DFT results

HSE06-D3(BJ)//r²SCAN+rVV10 predicts that the etch step (*Si)2(*SiH)Si(OH) + H2O(g) → (*Si)(*SiH)Si(OH)2 + *SiH (H2O breaking the Si-Si back bond) on (100) silicon with a 2×1 dimer reconstruction and every dimer atom singly H-terminated (simulation box with 1.18 nm² in-plane area) (remark: its k-points omit Γ, so the gap may be too wide) has a computed E_g of the thin slab before reaction, surface states included of 2.09 eV, a pre-reaction highest occupied energy level of the slab with respect to vacuum of -5.39 eV, a lowest unoccupied level of the slab relative to the vacuum level before reaction of -3.30 eV, a computed electronic gap of the thin slab model at the TS geometry, counting surface states of 1.78 eV and a computed energy gap E_g of the thin slab with its surface states after reaction, before product desorption of 2.21 eV.
ωB97M-V with measured sublimation enthalpies predicts that the reaction Ir(C2H4)2Cp(g) + 25/2 O3(g) → Ir(s) + 2 C2H4(g) + 5 CO2(g) + 25/2 O2(g) + 5/2 H2O(g) (remark: this method missed its lab check) has a reaction enthalpy at 298 K of -51.03 eV.
ωB97M-V/SMD//B3LYP-D4 with no outer waters gives the aqueous conversion of [TiO(C2H3O2)(OH)2(H2O)2]⁻ (distorted octahedral, singlet, ligand bound by 1 carboxyl O) to [Ti(C2H3O2)(OH)4]⁻ (trigonal bipyramidal, singlet, ligand bound by 1 carboxyl O) (balanced by liquid water; ligand, in any protonation state: acetate) (remark: not checked against measurements) a standard Gibbs free energy change at 25 °C of -12.7 kJ/mol.
LAK on r²SCAN geometries gives a Zn atom (bonded to 4 O at 1.94 to 2.02 Å) in reduced-density amorphous InGaZnO4 (ρ = 5.53 g cm⁻³) (quenched sample no. 4, free of defects) (remark: such values missed their lab check; a learned potential made the glass) an electric quadrupole interaction constant C_Q(⁶⁷Zn) of 19.5 MHz.
RPBE//r²SCAN+rVV10 gives the etch step *PtF3 + *F → PtF4(g) (the Pt is an adatom, and takes F from the terrace) on Pt(111) whose terrace holds 3.7 F atoms per nm² (periodic surface cell, 1.07 nm² in area) (remark: not checked against measurements) a ΔE_rxn (to adsorbed products) of -0.01 eV and a reaction energy, final state the adsorbed product in its most stable form found of -0.20 eV.
PBEsol on HSE06 geometries gives a Si dangling bond (backed by two Si and one O) (charge 0; spin moment 1 μB; 0.5 Å into the Si from the Si/SiO2 interface at the channel's lower face; nearest its centre are Si at 0.0 Å, O at 1.6 Å and Si at 2.3 Å) in a stack of HfO2/SiO2 on Si(001) (remark: atoms' shifts narrowly missed their lab check; one small model of the interface) an initial-state Si 2p XPS shift produced by the defect at a single atomic site 3.8 Å from its center of 0.01 eV, a defect-induced Si 2p XPS binding energy shift in the initial-state approximation, averaged over 2 atoms located 3.9 Å from the center of the defect of 0.00 eV, an initial-state Si 2p XPS shift produced by the defect at a single atomic site 4.1 Å from its center of 0.00 eV, a defect-induced O 1s XPS binding energy shift in the initial-state approximation, averaged over 3 atoms located 4.2 Å from the center of the defect of 0.00 eV, an initial-state Si 2p XPS shift produced by the defect at a single atomic site 4.2 Å from its center of 0.01 eV and a defect-induced Si 2p XPS binding energy shift in the initial-state approximation, averaged over 2 atoms located 4.3 Å from the center of the defect of 0.01 eV.
r²SCAN+rVV10 gives a free-standing (001) film of 8 cation layers cut from polar orthorhombic (Pca21) HfO2 (polar axis c, with 1 × (F⁻ added on the positive face and O replaced by F on the negative face) per 26 Å² cell) (remark: not checked against measurements) an interplanar spacing of cation planes 1 and 2, indexed from the surface the polarization points toward of 2.382 Å, an interplanar spacing of cation planes 2 and 3, indexed from the surface the polarization points toward of 2.500 Å, an interplanar spacing of cation planes 3 and 4, indexed from the surface the polarization points toward of 2.506 Å, an interplanar spacing of cation planes 4 and 5, indexed from the surface the polarization points toward of 2.515 Å, an interplanar spacing of cation planes 5 and 6, indexed from the surface the polarization points toward of 2.513 Å and an interplanar spacing of cation planes 6 and 7, indexed from the surface the polarization points toward of 2.531 Å.
ωB97X-D3(BJ) predicts that the product complex of the gas-phase silylation Cu(dmap)2 + SiH4 → Cu(SiH3)(dmap) + Hdmap (doublet; Hdmap: 1-dimethylamino-2-propanol, dmap: 1-dimethylamino-2-propoxide) has a S − S(separated reactants) at 298 K and 1 bar of -138.4 J/(mol K), a sum of Hirshfeld charges on the atoms of the first reactant of 0.19 e and a N_α − N_β on the first reactant fragment of 0.84.
rev-vdW-DF2 gives Mo in place of one Ti atom 0.2 Å below the TiN(100) surface (remark: run without spin, though it may be magnetic) a height of Mo relative to the top atomic plane of the clean surface of -0.23 Å, an off-site displacement of Mo of 0.06 Å, a d_min(Mo–N) of 2.01 Å, a net Bader charge of Mo of 1.37 e and a max. host atom displacement of 0.09 Å.
optB88-vdW//rev-vdW-DF2 predicts that the reaction Al(C2H5)3Cl* + RuCl3* → Al(C2H5)2Cl* + Ru(C2H5)Cl3* on Al-terminated RuAl(100) (remark: the same calculation in rev-vdW-DF2 missed its lab check; a pose with a barely broken bond is lower; a bond is so stretched that an adsorbate may be little more than its pieces; close to its periodic image, so may depend on the cell's size; the barrier may be far too high, as the path may not begin at the reactant's lowest pose; only an estimate, as no saddle converged) has an E_act vs. separately adsorbed reactants of 1.08 eV.
B2GP-PLYP-D3(BJ)//ωB97X-D3(BJ) predicts that the gas-phase dissociative ionization e⁻ + MoOBr → MoBr⁺ + O + 2 e⁻ (remark: not checked against measurements) has a thermodynamic energy threshold E_thr at 0 K of 14.33 eV.
HSE06 on r²SCAN+rVV10 geometries gives α-PbO2-structured TiO2 with 1 In_Ti and 1 Ta_Ti substitutions in 8 formula units (lowest-energy configuration found, zero stress) (remark: the same calculation in r2SCAN+rVV10 missed its lab check; these methods wrongly put other TiO2 phases below rutile; the α-PbO2-type cell's phonons weren't tested) a relative energy (rutile = 0) of -28.5 meV per formula unit.
ωB97M-V/SMD//B3LYP-D4 gives Si-Si bond cleavage in SiH(OH)2-SiH3 (a cluster model of silicon) by F⁻ in aqueous solution (1 M etchant, 3 more waters treated explicitly, associative channel) (remark: this method missed its lab check) a gas-phase ΔE_el part of the activation Gibbs energy at 25 °C of -101.8 kJ/mol, an implicit-solvent correction to the activation free energy at 25 °C of 83.7 kJ/mol, a ΔZPE term of the free-energy barrier ΔG‡ at 25 °C of 7.1 kJ/mol, a ΔH‡_thermal (25 °C, excl. ZPE) of -0.8 kJ/mol and a −TΔS‡ at 25 °C of 53.1 kJ/mol.
optB88-vdW//r²SCAN+rVV10 predicts that the reaction [C5H13O2Si]* + Ru(tmm)(CO)3 → [C5H13O2Si]Ru(tmm)(CO)2* + CO (Ru(tmm)(CO)3 = tricarbonyl(trimethylenemethane)ruthenium) at a full inhibitor layer of trimethoxy(propyl)silane (bound by Si(nPr)(OMe)3 + H* → SiC5H13O2* + CH4O; 2.8 per nm²), less one molecule per cell, on amorphous SiO2 film surface with an areal OH density of 4.1/nm² (1.45 nm² of surface per supercell) (remark: not checked against measurements; one patch of a glass that a learned potential made; the slab has a lower form) has a ΔE_rxn (separated reactants → adsorbed products) of 0.69 eV and an E(separated products) − E(separated reactants) of 0.78 eV.
LAK on r²SCAN geometries gives an O atom (bonded to 2 In and 1 Ga; 2.89 Å from the defect) at an O vacancy (charge 0; the missing O was bonded to 2 In and 1 Ga; nearest metals In at 1.8 Å, In at 2.3 Å, Ga at 3.0 Å, Ga at 3.1 Å and Ga at 3.3 Å) in amorphous In-Ga oxide (In:Ga = 1:1) (remark: such values missed their lab check; a learned potential made the glass) a ¹⁷O QCC (C_Q) of 5.42 MHz.
scalar-relativistic LDA gives a pair of neutral Fe and Os atoms in vacuum (lowest state found, E(AB) − E(A) − E(B)) (remark: not checked against measurements; lacks spin-orbit coupling, which matters here) an interatomic potential at 1.6 Å of -0.960 eV, an interatomic potential at 1.8 Å of -4.170 eV and an interatomic potential at 2 Å of -4.713 eV.